Calculated properties

At the DFT (r2SCAN) level, tetragonal Ge₄Sn (I4̄m2) shows a calculated density of 5.400 g/cc, a mean nearest-neighbor separation of 2.526 Å, a cell parameter a of 4.142 Å, a unit-cell parameter c of 29.35 Å and a Sn-site bond length averaged over the 4 nearest neighbours of 2.611 Å. According to DFT-PBEsol, Ta8Nb2Si5 (C2/m) has a calculated density of 11.43 g/cc, a mean nearest-neighbor separation of 2.545 Å, a cell parameter a of 20.32 Å, a cell parameter along the b axis of 3.317 Å, a unit-cell parameter c of 7.859 Å and a β (conventional cell) of 103.5 deg. At the DFT-PBE level, tetragonal HfTi₂PbS₆ (P4/mmm) shows a calculated density of 5.542 g/cc, a mean nearest-neighbor separation of 2.541 Å, a cell parameter a of 4.487 Å, a unit-cell parameter c of 10.03 Å and a Hf-site bond length averaged over the 12 nearest neighbours of 2.964 Å. At the DFT-PBEsol level, tetragonal IrWO₄ (P4̄2₁m) shows a calculated density of 11.03 g/cc, a mean nearest-neighbor separation of 1.952 Å, a cell parameter a of 4.581 Å, a unit-cell parameter c of 6.313 Å and an Ir-site bond length averaged over the 6 nearest neighbours of 2.040 Å. At the DFT-PBEsol level, rhombohedral CuScO₂ (copper scandium oxide) (R3m) shows a calculated density of 4.739 g/cc, a mean nearest-neighbor separation of 1.974 Å, a cell parameter a of 3.430 Å, a unit-cell parameter c of 14.49 Å and a Sc-site bond length averaged over the 4 nearest neighbours of 2.013 Å. At the rev-vdW-DF2 level, monoclinic Pb₃GeO₄ (Cm) shows a calculated density of 8.748 g/cc, a mean nearest-neighbor separation of 2.125 Å, a cell parameter a of 5.063 Å, a cell parameter along the b axis of 4.921 Å, a unit-cell parameter c of 11.56 Å and a β (conventional cell) of 91.22 deg. According to DFT-PBEsol, orthorhombic Ru₂SrPbO₆ (Imm2) has a calculated density of 8.189 g/cc, a mean nearest-neighbor separation of 2.082 Å, a cell parameter a of 5.507 Å, a cell parameter along the b axis of 7.781 Å, a unit-cell parameter c of 5.612 Å and a Pb-site bond length averaged over the 12 nearest neighbours of 2.780 Å. According to DFT-PBEsol, VCo2Si6 (P-3m1) has a calculated density of 4.666 g/cc, a mean nearest-neighbor separation of 2.297 Å, a cell parameter a of 3.623 Å, a unit-cell parameter c of 10.56 Å and a V-site bond length averaged over the 8 nearest neighbours of 2.573 Å. At the DFT-PBEsol level, rhombohedral Al₂GaSc₂N₅ (R3m) shows a calculated density of 3.878 g/cc, a mean nearest-neighbor separation of 1.945 Å, a cell parameter a of 3.236 Å, a unit-cell parameter c of 40.19 Å and a Sc-site bond length averaged over the 4 nearest neighbours of 2.054 Å. According to DFT-PBEsol, trigonal Sn₂Hf₄CN (P3̄m1) has a calculated density of 12.20 g/cc, a mean nearest-neighbor separation of 2.443 Å, a cell parameter a of 3.269 Å, a unit-cell parameter c of 14.38 Å and a Hf-site bond length averaged over the 3 nearest neighbours of 2.252 Å. According to DFT (r2SCAN), ScBN2 (I41/amd) (at 5 GPa) has a calculated density of 3.531 g/cc, a mean nearest-neighbor separation of 1.544 Å and a minimum nearest-neighbour distance for Sc of 2.022 Å. At the DFT (r2SCAN) level, monoclinic WNb₂CN₂ (Pm) shows a calculated density of 9.976 g/cc, a mean nearest-neighbor separation of 2.083 Å, a cell parameter a of 5.180 Å, a cell parameter along the b axis of 2.885 Å, a unit-cell parameter c of 5.244 Å and a β (conventional cell) of 119.6 deg. According to DFT-PBEsol, orthorhombic Pb₃FeS₄ (Cmmm) has a calculated density of 7.391 g/cc, a mean nearest-neighbor separation of 2.695 Å, a cell parameter a of 8.018 Å, a cell parameter along the b axis of 11.27 Å, a unit-cell parameter c of 4.007 Å and a Fe-site bond length averaged over the 6 nearest neighbours of 2.597 Å. According to DFT (r2SCAN), orthorhombic InVO₄ (indium vanadate) (Cmmm) has a calculated density of 5.662 g/cc, a mean nearest-neighbor separation of 1.904 Å, a cell parameter a of 6.580 Å, a cell parameter along the b axis of 6.821 Å, a unit-cell parameter c of 3.002 Å and an In-site bond length averaged over the 6 nearest neighbours of 2.133 Å. As measured, InVO4 (phase not stated) has a density of 4.61 g/cm³ (crystalline phase). According to DFT (LDA), hexagonal BaGe (barium monogermanide) (P6₃/mmc) (NiAs-type before relaxation) has a calculated density of 5.152 g/cc, a mean nearest-neighbor separation of 3.344 Å, a unit-cell parameter c of 9.594 Å and a minimum nearest-neighbour distance for Ba of 3.344 Å. According to DFT-PBE, Fe2Pt3Co3 (P-4m2) has a calculated density of 13.83 g/cc, a mean nearest-neighbor separation of 2.605 Å, a cell parameter a of 3.743 Å, a unit-cell parameter c of 7.487 Å and a Co-site bond length averaged over the 12 nearest neighbours of 2.635 Å.